First-principles data

According to B3LYP-D4/C-PCM, the aqueous cleavage of the Si-H bond of SiH-H on an edge of a ten-atom cage cut from silicon and capped with H, as on a (100) face (a cluster model of silicon) by water (helped by NH3) (3 added explicit waters, c(etchant) = 1 mol/L, along the associative path) (remark: this method missed its lab check) has a Gibbs free energy rise ΔG (25 °C, between the two barrier-defining points of ωB97M-V) of 105.0 kJ/mol.